Simulation summary

| compound | space group | system | theory | remark | result |
|---|---|---|---|---|---|
| Hf2ZrSiC4 | #156 | Al atom occupying a Si lattice site (AlSi), 1-in-4 replacement | DD-RSH-CAM | - | theoretical largest energy gap near the Fermi level 1.258 eV; theoretical energy gap between occupied and unoccupied states 0.187 eV; total magnetic moment per cell 1 Bohr magnetons; maximum local spin moment 0.267 Bohr magnetons |
| K2LiScCl6 | I4/m | (100) surface, 10.3 Å film | r2SCAN+rVV10 | - | surface energy 0.41 J/m^2 |
| orthorhombic BiMnO3 | - | (001) facet, 8.1 Å thick layer | r2SCAN | - | E_vac − EF 4.52 eV |
| BSe | #42 | - | evGW0@r2SCAN | - | theoretical smallest direct gap 4.442 eV |
| Ba3Pd2Zn4 | C2/m | Li substituting for Zn (next to 1 Pd and 2 Zn), 1 in 12 | PBEsol | - | near-Fermi-level density of states (DOS, window half-width ≈ 0.4 eV) 0.603 states/eV per atom |
| Mg5Rh4Ga2 | #2 | (001) facet, 22.4 Å thick layer | r2SCAN | - | near-Fermi-level density of states (DOS, window half-width ≈ 0.2 eV) 0.312 states/eV per atom |
| MgHgCdTe3 | #156 | Al atom occupying a Hg lattice site (AlHg) (site 2 of 2), 1-in-6 replacement | r2SCAN | - | a-axis lattice constant 4.635 Å; c lattice constant 22.45 Å; mean dopant–neighbour distance over the 4 closest atoms 2.647 Å; relative change in volume per atom -0.164 % |
| Cu2HgSiS2Se2 | #5 | neutral S vacancy (VS), simulation box of 32 atoms | HLE17 | - | theoretical largest energy gap near the Fermi level 0.719 eV; theoretical energy gap between occupied and unoccupied states 0.719 eV |
| LaAgCdP2 | P3m1 | Mg substituting for Ag, 1 in 9 | WC | doubtful: it includes the strain energy of another functional's geometry | substitution energy E_sub -0.60 eV |
| Ti4Pt3NiGe4 | #115 | - | HSE06 | - | enthalpy of formation -0.96 eV/atom |
| Cu2In2SiS6 | #9 | neutral Cu vacancy (VCu) (site 1 of 2), simulation box of 44 atoms | DD-r2SCANH | doubtful | total magnetic moment per cell 0.500 Bohr magnetons; maximum local spin moment 0.258 Bohr magnetons |
| BeZnTe2 | #122 | (110) facet, 10.3 Å thick layer | HSE06 | - | theoretical Eg 2.55 eV |
| Cr3CoTe4Br4 | #1 | - | rVV10 | - | total magnetic moment per atom 0.75 μB per atom |
| InAl2B | #12 | - | LDA | - | near-Fermi-level density of states (DOS, window half-width ≈ 0.4 eV) 0.289 states/eV per atom |
| La3NiSi3 | #44 | (010) facet, 6.5 Å thick layer | SevenNet-l3i5 (machine-learned potential) | - | surface energy 1.09 J/m^2 |
| Rh4InSe8 | #216 | I atom occupying a Se lattice site (ISe) (3-fold site), x_I = 12.5% | PBEsol+DMFT | - | largest screened d-shell local moment in the paramagnetic phase 0.025 Bohr magnetons; largest equal-time local magnetic moment of any d shell 1.179 Bohr magnetons |
| AgGeAsO5 | #15 | - | HSE06 | - | theoretical largest energy gap near the Fermi level 2.355 eV; theoretical energy gap between occupied and unoccupied states 2.355 eV |
| A15 Cr3Si | - | Fe atom occupying a Si lattice site (FeSi), x_Fe = 25% | optB88-vdW | - | near-Fermi-level density of states (DOS, window half-width ≈ 0.4 eV) 0.883 states/eV per atom; spin polarization ratio near the Fermi energy 1.63 %; total magnetic moment per cell 2.18 Bohr magnetons; maximum local spin moment 1.548 Bohr magnetons |
| SrMgPd5P2 | #123 | Se atom occupying a P lattice site (SeP), 1-in-8 replacement | r2SCAN | - | a-axis lattice constant 4.187 Å; c lattice constant 8.568 Å; mean dopant–neighbour distance over the 5 closest atoms 2.624 Å; relative change in volume per atom 2.259 % |
| Fe2ZnAl | #139 | - | PBEsol | - | a-axis lattice constant 3.618 Å; c lattice constant 7.403 Å |
| USbTe | #129 | neutral Sb on the Te site (SbTe), vs. pure elements, 24 atoms/cell | HSE06 | doubtful: it includes the strain energy of another functional's geometry | energy of formation 1.25 eV |
| Sc3In5 | #65 | neutral Sc on the In site (ScIn) (site 3 of 3), simulation box of 32 atoms | PBEsol | - | near-Fermi-level density of states (DOS, window half-width ≈ 0.4 eV) 0.700 states/eV per atom |
| HfN | #194 | (11-20) facet, 6.3 Å thick layer | PBEsol | - | near-Fermi-level density of states (DOS, window half-width ≈ 0.2 eV) 0.309 states/eV per atom |
| SrMg3La2 | #123 | (110) facet, 8.4 Å thick layer | v2-sregTM | doubtful | near-Fermi-level density of states (DOS, window half-width ≈ 0.2 eV) 1.201 states/eV per atom |
| RhTeBr | #156 | atomically thin sheet, 3-layer-thick film | PET-OMat-S+D3(BJ) (machine-learned potential) | - | cleavage energy Ecl 0.42 J/m^2 |
| SrRuIr2Ga4 | #166 | Cu atom occupying a Ru lattice site (CuRu), 1-in-4 replacement | r2SCAN+rVV10 | - | substitution energy E_sub 0.48 eV |
| Cd4FeOSe4 | #82 | - | LDA+SOC | - | near-Fermi-level density of states (DOS, window half-width ≈ 0.2 eV) 0.482 states/eV per atom; maximum local spin moment 3.202 Bohr magnetons; largest magnitude of the atomic orbital moment μL 0.146 Bohr magnetons |
| Sc4RuZnGa2 | #166 | (10-10) facet, 4.0 Å thick layer | r2SCAN | - | near-Fermi-level density of states (DOS, window half-width ≈ 0.2 eV) 0.884 states/eV per atom |
| V2WSi6 | #21 | - | r2SCAN+rVV10 | - | near-Fermi-level density of states (DOS, window half-width ≈ 0.2 eV) 0.427 states/eV per atom |
| Ag2TlAlS4 | #82 | In atom occupying an Al lattice site (InAl), 1-in-4 replacement | DD-RSH-CAM | - | theoretical energy gap between occupied and unoccupied states 1.534 eV |
| Fe2Sb2SeS | #2 | - | MS-PBEl | doubtful | direction-averaged hole mass mh (harmonic mean) 1.181 mₑ |
| Sc2Te3 | #2 | Zr atom occupying a Sc lattice site (ZrSc) (site 2 of 5), 1-in-16 replacement | r2SCAN | - | a-axis lattice constant 7.160 Å; lattice parameter b 7.167 Å; c lattice constant 13.81 Å; mean dopant–neighbour distance over the 6 closest atoms 2.920 Å; relative change in volume per atom -0.562 % |